Computed values

## interstitial Sr in a-SiN:H with 20 at.% H, q = 0, cell-to-cell mean
HSE06 on r2SCAN geometries results
remark: not checked against measurements; the glass is a bond-switching model; a lower path may be missing; the guest binds to a flaw of the glass in some cells
migration barrier over 10 Å from the lowest-energy site: 3.57 eV

## reaction YBr2(g) + e⁻ → YBr⁺(g) + Br(g) + 2e⁻
r2SCAN-D4//ωB97X-D3(BJ) results
remark: not checked against measurements
0 K thermochemical threshold energy: 10.91 eV

## α-cristobalite SiO2(101) with 4.9 single silanols per nm², band of the torsion of NH2 bonded to Hf (mixed with the motion of the slab's own bonds; one mode per cell) at the reacting site after the step O-HfCl3* + NH3 → O-HfCl2(NH2)* + HCl (earlier: HfCl4 binds at O-H and loses Cl as HCl), 1.6 nm² cell
rev-vdW-DF2 results
remark: not checked against measurements; the product may have lower forms; less sure, as it couples to atoms that were held
IR intensity per cell with the field normal to the surface: 0.6 km/mol

## Mo(110)-(2×1)-O (θ = 1/2, 3-fold hollow sites), O atom (bonded to C, and to 2 Mo of the surface) of intact adsorbed CoCp(CO)2, areal coverage of 0.89 per square nanometer
PBEsol ΔSCF on r2SCAN+rVV10 geometries results
remark: not checked against measurements
core-level O 1s binding-energy shift (relative to O bonded to C in gaseous CoCp(CO)2, after adding the adsorbate-free surface's work function): -2.27 eV

## gold ad-atom on a single freestanding sheet of 2H-phase MoS2
hybrid DFT (HSE06) results
remark: such values missed their lab check
(+1/0) defect level above the top of the valence band: 0.74 eV
(+1/0) defect level below the bottom of the conduction band: 1.48 eV
(+1/0) charge transition level relative to the vacuum level: -5.63 eV
(0/-1) defect level above the top of the valence band: 2.28 eV
(0/-1) defect level below the bottom of the conduction band: -0.06 eV
(0/-1) charge transition level relative to the vacuum level: -4.10 eV

## a-In–Ga–Zn–O with cation ratio In:Ga:Zn = 1:2:1, In atom (neighbours O at 2.16, 2.16, 2.16, 2.18, 2.25 and 2.38 Å; nearest metal Zn at 3.08 Å; 6.13 Å from the defect) at an O vacancy (charge +1; the missing O was bonded to 1 In, 1 Ga and 1 Zn; nearest metals Ga at 1.9 Å, Zn at 2.0 Å, In at 2.6 Å, In at 3.1 Å and Ga at 3.4 Å)
HSE06 on r2SCAN geometries results
remark: a learned potential made the glass; this form is never the stable one in HSE06
integrated s spin density within the atom's PAW sphere: 0.002 electrons
p component of the local spin magnetization in the PAW sphere: 0.002 electrons
on-site d spin population (PAW sphere): 0.001 electrons

## baddeleyite-type HfO2, Te_O, at the O site with 3 Hf neighbors (average distance 2.08 Å), spin moment 1 μB in the +3 charge state and 0 μB in the +2 charge state, with the +3 charge state in a metastable structure
hybrid DFT (HSE06) results
remark: it has rearranged away from the named sites; one charge is never the lowest (negative U); such energies were too low in their lab check
classical (Franck-Condon) emission energy for radiative electron capture at charge +3: 2.85 eV
vertical photoionization energy for electron emission from charge state +2: 4.82 eV

## single substitutional O impurity in the surface plane of Nb(110), oxygen relaxes away from the ideal site
BEEF-vdW on rescaled rev-vdW-DF2 geometries results
remark: the same calculation in rev-vdW-DF2 missed its lab check on pure metals; metastable, as the impurity lies lower away from the site
reaction energy for substituting O for Nb, consuming H2O(g) and releasing H2(g) and Nb(s): -0.97 eV
ΔE_seg (this site minus the equivalent site at 4.6 Å depth): -1.55 eV

## β-Si3N4(0001) with 6.0 NH2 and 6.0 NH per nm², band of the skeletal bend at C bonded to three C and Hf (mixed with the C-C stretch of CH3 bonded to C; skeletal bend at CH bonded to two C and Hf; the higher in wavenumber of 2 such; 4 modes per cell) at the reacting site after the step N-H* + Hf(MeCp)2Me(OMe) → N-Hf(MeCp)2(OMe)* + CH4, 1.5 nm² cell
r2SCAN+rVV10 results
remark: the product may have lower forms; less sure, as it couples to atoms that were held
relative contribution of the named vibration to the band: 41 %

## splitting of chemisorbed CH3CH2CH2 into adsorbed CH3CH2CH and a hydrogen adatom on Al-terminated Al3Ti(110)
harmonic transition-state theory on rev-vdW-DF2 results
remark: this method missed its lab check on barriers
log10 of the forward rate constant in s⁻¹ at 200 °C: 3.7
log10 of the forward rate constant in s⁻¹ at 300 °C: 5.2
log10 of the forward rate constant in s⁻¹ at 400 °C: 6.4
log10 of the reverse reaction rate per site in s⁻¹ at unit coverages and 300 °C: 6.4

## otherwise H-covered Si(001)-2×1, reaction GeH3* + H* → GeH2* + H2(g) (elimination from an adsorbed fragment; the group's H leaves with the other site's H, and its Ge atom bonds to that site) at the two atoms of one dimer (Si-GeH3 and Si-H), 2.36 nm² cell
r2SCAN+rVV10 results
remark: the saddle may be that of another motion
ZPE contribution to the activation energy: -0.16 eV

## ScAl7N8 (scandium aluminum nitride) [Cm, monoclinic], In_Al, chemically ordered alloy, 2a site, 4 N neighbors, mean bond length 1.91 Å
DD-RSH-CAM results
remark: this charge state isn't settled
In–N nearest-neighbour bond length for charge -2: 2.20 Å
displacement of In from the lattice site in charge state -2: 0.15 Å